{"compound": "monoclinic AgH2PSe2", "space_group": "C2/m", "method": "r2SCAN+rVV10", "E above hull [meV atom⁻¹]": 0.0, "cohesive energy [eV per atom]": 2.90, "D_calc [g/cc]": 4.46}